Calculated properties

Task: estimate the WC result for Mg2Zn3S2Te3 [R3m] (-2% uniaxial strain along [1-100]).
Answer: calculated band gap 0.7 eV